First-principles data

* MoOCl4 adsorbed on Si(100)-(2×1), with one H on each dimer atom, coverage 0.85 per nm², intact: r²SCAN+rVV10 (remark: partly dissociated, with a bond stretched by over 18%; at best metastable, as a reacted form is lower in r2SCAN+rVV10; a bond of the surface opens) E_def,surf 2.42 eV, adsorbate strain energy (distortion/interaction analysis) 2.24 eV, interaction energy between the distorted adsorbate and distorted surface -5.94 eV, E_c^nl contribution to E_ads -0.35 eV, adsorption ΔZPE 0.01 eV, top harmonic vibrational wavenumber of the adsorbate 793 cm⁻¹